hexagonal TiWN2 [#187] by PBEsol → near-Fermi-level density of states (DOS, window half-width ≈ 0.2 eV) 0.222 states/eV per atom, Fermi-surface average of v_F 2.398 10⁵ m/s, free-carrier plasma energy averaged over all directions 1.945 eV, in-plane Drude plasma frequency 2.210 eV, direction-averaged resistivity scaling figure of merit (ρ_0λ) 34.90 10⁻¹⁶ Ω m², ab-plane ρ × λ 27.65 10⁻¹⁶ Ω m²